First-principles data

Calculations on Zn-substituted InAlP₂ (P-4m2, 3.12% of Al atoms replaced, dopant density 3.4×10²⁰ cm⁻³) (ordered alloy, periodic array of neutral dopants, at the undoped r2SCAN lattice, no spin-orbit coupling) with TASK on r²SCAN geometries (remark: not checked against measurements) yield a Fermi energy measured down from the top of the valence band in the dopant-free host with as many holes and a uniform neutralizing background of 0.155 eV.

With HSE06 on r²SCAN geometries, we obtain for AlSb (F-43m) with Be on 6.25% of the Al sites (1.1×10²¹ cm⁻³) (periodic array of neutral dopants, at the undoped r2SCAN+rVV10 lattice, no spin-orbit coupling) (remark: not checked against measurements) a depth of E_F below the valence-band edge for rigid undoped-host bands with the same hole count of 0.277 eV and a DOS at the Fermi level in the rigid-band approximation (undoped host, same hole density) of 6.1e+21 per eV per cm³.